{"formula": "CaIn₂PbBr₆", "sg": "R3", "case": "neutral indium vacancy defect (VIn) (site 1 of 2), 30-atom cell, from the pure elements", "xc": "SevenNet-l3i5 (machine-learned potential)", "defect formation energy [eV]": 0.44}
{"formula": "Nb₁₁W₅", "sg": "Pm3̄m", "case": "neutral tungsten vacancy defect (VW) (site 2 of 3), 32-atom cell, W-rich", "xc": "DFT-PBEsol", "defect formation energy [eV]": 3.48}